Computed values

Im-3m Na(110)/Pm-3n Mo$_3$Ge(100) interface
functional: r²SCAN+rVV10
W$_{sep}$: 1.54 J m⁻²
minimum interfacial distance: 3.10 Å
work function difference (Na minus Mo$_3$Ge): -1.74 eV